Compound, Space group, Case, Functional, Remark, "E_seg per Zr atom (bulk → relaxed cleavage surface, negative values weaken cohesion) [eV]", "Change in relaxed work of separation ΔW_sep/W_sep,0 relative to the pure crystal [%]", Griffith work of fracture after relaxation (both fracture surfaces together) [J/m2]
MoSi₂, I4/mmm, "(001) cleavage through a layer of substitutional Zr on Mo sites, C11b structure, 2.44 Zr per nm² or 1 per 4 primitive cells of the plane, charge-neutral cell, cleaved between atomic planes 1.33 Å apart, Si-terminated on both sides", PBEsol on rescaled r²SCAN geometries, not checked against measurements, -1.59, -11.8, 4.65